Calculated properties

## C in place of one Ni atom 0.1 Å below the Ni/Si-terminated NiSi(010) surface, axes b < a < c, C relaxes off the site
r2SCAN+rVV10 on rescaled rev-vdW-DF2 geometries results
remark: the same calculation in rev-vdW-DF2 missed its lab check on pure metals; a host atom moved far off its site
reaction energy for replacing one Ni with C, consuming CH4(g) and forming 2 H2(g) and ferromagnetic Ni(s): 2.77 eV
solute segregation energy (zero at the corresponding site 5.0 Å deep, negative where this site is more stable): -1.95 eV